DFT results

At the r2SCAN+rVV10 level, the band of the O-H stretch of hydrogen-bonded OH bonded to Si (the higher in wavenumber of 2 such; one mode per cell) at the reacting site after the step Ge-O-H* + Hf(NMe2)4 → Ge-O-Hf(NMe2)3* + HNMe2 (earlier: GeCl4 binds at O-H and loses Cl as HCl, then H2O replaces the grafted group's Cl with OH, releasing HCl (three times)) on hydroxylated α-cristobalite SiO2(101) (single silanols, 4.9 OH/nm²) (1.6 nm² surface cell) (remark: the product may have lower forms) shows a mean bond length ⟨r⟩ of the stretching bonds of 0.977 Å, a k∥ (Cartesian, interatomic, along the bond) of 42.0 eV/Å² and a length of the H···O hydrogen bond of 1.82 Å.

At the HSE06 (relaxed in HSE06) level, hydrogen interstitial (H_i) in a-In-Ga-Zn-O with In:Ga:Zn = 1:2:1 (171-atom cell, configuration 8) (remark: a learned potential made the glass; the activation energy is too high, to judge by measurements) shows an Em (long-range, from the deepest site), q = +1 of 1.49 eV.

At the r2SCAN+rVV10 on rescaled rev-vdW-DF2 geometries level, atomic F on the Al-terminated NiAl(100) surface (1.5 F atoms/nm², most stable site) (remark: the same calculation in rev-vdW-DF2 missed its lab check on pure metals; the clean slab may be magnetic) shows a ΔE_ads(F) referenced to HF(g) − ½ H2(g), exothermic negative of -2.39 eV.

According to HSE06 on r2SCAN geometries, an O atom (bonded to 2 In, 1 Ga and 1 Zn; 3.99 Å from the defect) at interstitial H (charge -1; as H on metal; nearest metals In at 1.8 Å, Ga at 1.9 Å, Ga at 2.7 Å, Ga at 3.2 Å and In at 3.2 Å) in non-crystalline In–Ga–Zn oxide with [In]:[Ga]:[Zn] = 2:1:1 (remark: such values missed their lab check; a learned potential made the glass; the structure isn't a minimum in HSE06; usually not the lowest form at this charge; includes a lasting rearrangement of the glass) has a ¹⁷O QCC (C_Q) of 2.99 MHz.